At the optPBE-vdW level, a (100) slab of BaSr<sub>3</sub>Pd (I4mm, No. 107) (12.1 Å film) shows a density of states within about 0.2 eV of the Fermi level of 0.694 states/eV per atom.
According to r²SCAN, a (110) slab of CuInSn<sub>2</sub> (P4/mmm, No. 123) (6.8 Å film) has a work function of 4.28 eV.
At the PET-OMat-S (machine-learned potential) level, LaPt<sub>4</sub>CuGa<sub>2</sub> (C2/m, No. 12) shows a volume of 17.8 Å³ per atom.
According to r²SCAN+rVV10, the point defect As<sub>S</sub> (site 1 of 3) in HfSn<sub>2</sub>S<sub>6</sub> (P-3m1, No. 164) (1 in 24) (remark: doubtful: the moment doesn't fit the electron count, so bands are partly filled on this k-mesh) has a net spin moment of the cell of 0.778 μB and a largest spin moment on one atom of 0.221 μB.
At the GAM level, the (010) surface of Ti2Se3 (P21/m) (5.3 Å film) shows a density of states within about 0.2 eV of the Fermi level of 0.632 states/eV per atom.
According to HSE06, CoPtNi3Al3 (P4mm) has a calculated band gap of 0.00 eV.
According to r²SCAN, a (11-20) slab of Mg<sub>2</sub>Cd<sub>3</sub>SeTe<sub>4</sub> (R3m, No. 160) (4.5 Å film) has an ionization potential of 5.92 eV.
At the BLYP level, a (11-20) slab of AuCu<sub>5</sub>Sn<sub>6</sub> (P-31m, No. 162) (3.6 Å film) shows a work function of 3.84 eV.
At the PBEsol level, the point defect In<sub>Al</sub> in L21 TiMn<sub>2</sub>Al (1 in 8) (remark: doubtful) shows a substitution energy of 1.37 eV.
According to r²SCAN+SOC, the point defect As<sub>N</sub> (next to 3 In, 2 Sc and 1 Y) in Y<sub>2</sub>ScInN<sub>4</sub> (Pmm2, No. 25) (1 in 16) (remark: doubtful: it includes the strain energy of another functional's geometry) has a substitution energy of 2.46 eV.
According to PBEsol, VNi2Zn3 (P4/mmm) has a density of states within about 0.4 eV of the Fermi level of 0.639 states/eV per atom.
According to LDA, a (100) slab of CdHg<sub>2</sub>Zn<sub>2</sub>Se<sub>5</sub> (I-4m2, No. 119) (8.3 Å film) (remark: doubtful: it includes the strain energy of another functional's geometry) has a surface energy of 0.38 J/m².